{"compound": "W4Se3STe4", "space_group": "Pm", "method": "optB88-vdW", "formation enthalpy [eV atom⁻¹]": -0.3}
{"compound": "SrLu2S2H4", "space_group": "I4/mmm", "method": "r2SCAN+D3(BJ)-ATM", "V/N [Å3/atom]": 14}
{"compound": "FeRu2Co3Ga6", "space_group": "C2/m", "method": "DFT (PBEsol)", "incompressibility [GPa]": 210}
{"compound": "KNaLi2S2", "space_group": "P4mm", "method": "PET-MAD-S 1.6 (machine-learned potential)", "formation enthalpy [eV atom⁻¹]": -1.4}
{"compound": "Sr4GeTeI2", "space_group": "P2/m", "method": "r2SCAN-L", "V/N [Å3/atom]": 38}
{"compound": "CsRb2Au3Bi2", "space_group": "R-3m", "method": "DFT (PBEsol)", "V/N [Å3/atom]": 34}
{"compound": "HgZnSe2", "space_group": "I-42d", "system": "at 4.5 GPa", "method": "Stillinger-Weber (force field)", "lowest ω_opt(Γ) (< 0 if imaginary) [cm-1]": 72.61}
{"compound": "LuZrGe", "space_group": "P4/nmm", "method": "DFT (PBEsol)", "formation enthalpy [eV atom⁻¹]": -0.7}
{"compound": "Ba3Al4O9", "space_group": "R-3m", "method": "r2SCAN+rVV10", "remark": "doubtful", "hole effective mass (harmonic mean over directions) [m_e]": 1.998}
{"compound": "SrMgGe", "space_group": "Pnma", "method": "r2SCAN meta-GGA", "calculated Eg [eV]": 0.3}
{"compound": "AuCu6Ge", "space_group": "P-6m2", "method": "r2SCAN meta-GGA", "volumetric mass density [g/cm³]": 10.61, "mean NN distance [angstrom]": 2.579, "length of lattice vector a [angstrom]": 5.249, "lattice parameter c [angstrom]": 4.270, "average Au-site bond length (12 nearest neighbors) [angstrom]": 2.637}
{"compound": "Ta2Ti2CN3", "space_group": "P3m1", "method": "DFT (PBEsol)", "net magnetization [Bohr magnetons per atom]": 0.1}
{"compound": "PtRhIn2", "space_group": "P4/mmm", "method": "HSE06 hybrid DFT", "remark": "doubtful", "average vF [10⁵ m/s]": 8.954}
{"compound": "rocksalt indium phosphide", "space_group": "Fm-3m", "system": "-2.25% uniaxial deformation along [111]", "method": "HSE06 hybrid DFT", "electronic density of states near the Fermi level (within about 0.2 eV) [states/eV per atom]": 0.429, "average vF [10⁵ m/s]": 7.690, "strain-induced change in total energy [meV/atom]": 2.694, "uniaxial stress (tension positive) [GPa]": -2.047}
{"compound": "Sr2STe", "space_group": "R-3m", "method": "PET-OMAD-S (machine-learned potential)", "GH [GPa]": 27.01, "Hill-averaged Young's modulus [GPa]": 67.40, "elastic constant C11 [GPa]": 76.74, "elastic constant C12 [GPa]": 24.44, "elastic constant C13 [GPa]": 31.38, "elastic constant C33 [GPa]": 72.86}
{"compound": "Li2RhO2F", "space_group": "P-3m1", "method": "HSE06 hybrid DFT", "electron effective mass m* [m_e]": 1.19}
{"compound": "CrB-type ScGa", "method": "PET-OMat-S (machine-learned potential)", "lowest ω_opt(Γ) (< 0 if imaginary) [cm-1]": 99.72}
{"compound": "TaRhNi", "space_group": "P63/mmc", "method": "DFT (PBEsol)", "lowest ω_opt(Γ) (< 0 if imaginary) [cm-1]": 97.10}
{"compound": "PtPd3Ge2Si2", "space_group": "Amm2", "method": "r2SCAN meta-GGA", "formation enthalpy [eV atom⁻¹]": -0.4}
{"compound": "Zr2Ti2PbGa", "space_group": "I4mm", "method": "r2SCAN meta-GGA", "remark": "without LO-TO splitting", "ω_max(Γ) [cm-1]": 243}
{"compound": "CdZn2SeTe2", "space_group": "P3m1", "method": "DFT (PBEsol)", "V/N [Å3/atom]": 28}
{"compound": "Sc6Al2CN", "space_group": "Fm-3m", "method": "r2SCAN meta-GGA", "length of lattice vector a [angstrom]": 8.903, "volumetric mass density [g/cm³]": 3.292, "mean NN distance [angstrom]": 2.405, "minimum distance from Sc to its nearest neighbors [angstrom]": 2.218, "distance from scandium to the furthest atom in its first coordination sphere [angstrom]": 2.234}
{"compound": "La2Ag5PtAl4", "space_group": "Cmmm", "method": "DFT (PBEsol)", "longitudinal sound velocity vl (polycrystalline) [km/s]": 4.330, "polycrystalline transverse sound velocity [km/s]": 2.196, "Debye temperature (elastic) [K]": 272.5}
{"compound": "CoPtSi4", "space_group": "P4/mmm", "system": "at 3 GPa", "method": "DFT (PBEsol)", "electronic density of states near the Fermi level (within about 0.2 eV) [states/eV per atom]": 0.205, "intraband plasma frequency ωp (isotropic average) [eV]": 5.073, "in-plane Drude plasma frequency [eV]": 5.289, "ωp ∥ c [eV]": 4.611, "directionally averaged resistivity–mean free path product [10⁻¹⁶ Ω m²]": 16.28, "resistivity–mean free path product in the basal plane [10⁻¹⁶ Ω m²]": 15.38}